DFT results

Calculations on LaMn2GeN (Cmcm, orthorhombic) with r2SCAN yield an avg. Bader charge (La) of 1.70 e, an avg. Bader charge (Mn) of 0.66 e, an avg. Bader charge (Ge) of -1.34 e and an avg. Bader charge (N) of -1.68 e.

With r2SCAN, we obtain for TaV4W (F-43m, cubic) an avg. Bader charge (Ta) of 0.52 e, an avg. Bader charge (V) of 0.11 e and an avg. Bader charge (W) of -0.97 e.

With r2SCAN, we obtain for Fe3PtP8 (P2/m) an avg. Bader charge (Fe) of 0.39 e, an avg. Bader charge (Pt) of -0.20 e and an avg. Bader charge (P) of -0.12 e.

Calculations on Mg2ZnWO6 (R3) with r2SCAN yield an avg. Bader charge (Mg) of 1.77 e, an avg. Bader charge (Zn) of 1.33 e, an avg. Bader charge (W) of 3.16 e and an avg. Bader charge (O) of -1.34 e.

Calculations on Sr6(BP4O16)(PO4) (I-4c2, tetragonal) with r2SCAN yield an avg. Bader charge (Sr) of 1.70 e, an avg. Bader charge (B) of 2.45 e, an avg. Bader charge (P) of 3.86 e and an avg. Bader charge (O) of -1.60 e.

Calculations on Tl3Mg2Cl7 (Cmmm, orthorhombic) with r2SCAN+rVV10 yield an avg. Bader charge (Tl) of 0.78 e, an avg. Bader charge (Mg) of 1.74 e and an avg. Bader charge (Cl) of -0.83 e.

With r2SCAN, we obtain for Y4NiGa12 (Im-3m) an avg. Bader charge (Y) of 1.53 e, an avg. Bader charge (Ni) of -0.47 e and an avg. Bader charge (Ga) of -0.47 e.

Calculations on Cs2Ac2PaSe6 (C2/m, monoclinic) with r2SCAN+rVV10 yield an avg. Bader charge (Cs) of 0.80 e, an avg. Bader charge (Ac) of 2.00 e, an avg. Bader charge (Pa) of 2.13 e and an avg. Bader charge (Se) of -1.29 e.

Calculations on Cd(NH3)2Br2 (C2/m) with r2SCAN+rVV10 yield an avg. Bader charge (Cd) of 1.16 e, an avg. Bader charge (N) of -1.16 e, an avg. Bader charge (H) of 0.42 e and an avg. Bader charge (Br) of -0.68 e.

With r2SCAN, we obtain for Ba7In3N2 (Cmmm) an avg. Bader charge (Ba) of 1.14 e, an avg. Bader charge (In) of -1.43 e and an avg. Bader charge (N) of -1.85 e.

With r2SCAN, we obtain for Sr4Ag3Au5 (Pm, monoclinic) an avg. Bader charge (Sr) of 1.42 e, an avg. Bader charge (Ag) of -0.38 e and an avg. Bader charge (Au) of -0.91 e.

Calculations on La2Si2O7 (C2/m, monoclinic) with r2SCAN yield an avg. Bader charge (La) of 2.25 e, an avg. Bader charge (Si) of 3.32 e and an avg. Bader charge (O) of -1.59 e.

Calculations on SrGeO2S (Cmcm, orthorhombic) with r2SCAN yield an avg. Bader charge (Sr) of 1.63 e, an avg. Bader charge (Ge) of 2.22 e, an avg. Bader charge (O) of -1.33 e and an avg. Bader charge (S) of -1.19 e.

With r2SCAN, we obtain for Ni8Ge2P (Immm, orthorhombic) an avg. Bader charge (Ni) of 0.00 e, an avg. Bader charge (Ge) of 0.13 e and an avg. Bader charge (P) of -0.29 e.

With r2SCAN, we obtain for Sr3Ag4Au4 (Immm) an avg. Bader charge (Sr) of 1.45 e, an avg. Bader charge (Ag) of -0.23 e and an avg. Bader charge (Au) of -0.86 e.

With r2SCAN, we obtain for ScTaCoRu (P4mm) an avg. Bader charge (Sc) of 1.50 e, an avg. Bader charge (Ta) of 1.12 e, an avg. Bader charge (Co) of -1.11 e and an avg. Bader charge (Ru) of -1.51 e.

With r2SCAN, we obtain for Ti4CuSi4 (C2/m) an avg. Bader charge (Ti) of 1.29 e, an avg. Bader charge (Cu) of -0.63 e and an avg. Bader charge (Si) of -1.13 e.

With r2SCAN+rVV10, we obtain for Na2AgGdBr6 (C2, monoclinic) an avg. Bader charge (Na) of 0.87 e, an avg. Bader charge (Ag) of 0.52 e, an avg. Bader charge (Gd) of 2.01 e and an avg. Bader charge (Br) of -0.71 e.

Calculations on Sr3Pd3Au (C2/m, monoclinic) with r2SCAN yield an avg. Bader charge (Sr) of 1.35 e, an avg. Bader charge (Pd) of -1.06 e and an avg. Bader charge (Au) of -0.88 e.

Calculations on AgAu5Zn6 (Cmmm) with r2SCAN yield an avg. Bader charge (Ag) of -0.12 e, an avg. Bader charge (Au) of -0.67 e and an avg. Bader charge (Zn) of 0.58 e.

Calculations on TlZnGaCl4 (P2_1/m, monoclinic) with r2SCAN+rVV10 yield an avg. Bader charge (Tl) of 0.79 e, an avg. Bader charge (Zn) of 1.16 e, an avg. Bader charge (Ga) of 0.74 e and an avg. Bader charge (Cl) of -0.67 e.

With r2SCAN, we obtain for Y2PS (P4/mmm, tetragonal) an avg. Bader charge (Y) of 1.81 e, an avg. Bader charge (P) of -1.99 e and an avg. Bader charge (S) of -1.62 e.

Calculations on MgNiPdF6 (P42nm) with r2SCAN+U yield an avg. Bader charge (Mg) of 1.80 e, an avg. Bader charge (Ni) of 1.51 e, an avg. Bader charge (Pd) of 1.34 e and an avg. Bader charge (F) of -0.77 e.

Calculations on PaPd6Tl (P4/mmm, tetragonal) with r2SCAN yield an avg. Bader charge (Pa) of 1.75 e, an avg. Bader charge (Pd) of -0.35 e and an avg. Bader charge (Tl) of 0.38 e.

With r2SCAN, we obtain for Ba4Zn4N (I4/mmm, tetragonal) an avg. Bader charge (Ba) of 1.14 e, an avg. Bader charge (Zn) of -0.72 e and an avg. Bader charge (N) of -1.69 e.

With r2SCAN+rVV10, we obtain for PdSCl2 (P-1, triclinic) an avg. Bader charge (Pd) of 0.53 e, an avg. Bader charge (S) of 0.12 e and an avg. Bader charge (Cl) of -0.33 e.

With r2SCAN, we obtain for Ca4Au2Ge (R-3m) an avg. Bader charge (Ca) of 1.34 e, an avg. Bader charge (Au) of -1.86 e and an avg. Bader charge (Ge) of -1.64 e.

With r2SCAN, we obtain for BaSr3Np2N6 (C2/m, monoclinic) an avg. Bader charge (Ba) of 1.33 e, an avg. Bader charge (Sr) of 1.43 e, an avg. Bader charge (Np) of 2.17 e and an avg. Bader charge (N) of -1.66 e.

Calculations on Mg13Rh (C2/m, monoclinic) with r2SCAN yield an avg. Bader charge (Mg) of 0.65 e and an avg. Bader charge (Rh) of -7.71 e.

With r2SCAN, we obtain for LaGaC (C2/m, monoclinic) an avg. Bader charge (La) of 1.64 e, an avg. Bader charge (Ga) of -0.66 e and an avg. Bader charge (C) of -0.99 e.

Calculations on CaNbO2N (P2_1/c, monoclinic) with r2SCAN yield an avg. Bader charge (Ca) of 1.57 e, an avg. Bader charge (Nb) of 2.70 e, an avg. Bader charge (O) of -1.33 e and an avg. Bader charge (N) of -1.61 e.

With r2SCAN, we obtain for LaAgGa2 (Cmcm) an avg. Bader charge (La) of 1.43 e, an avg. Bader charge (Ag) of -0.62 e and an avg. Bader charge (Ga) of -0.41 e.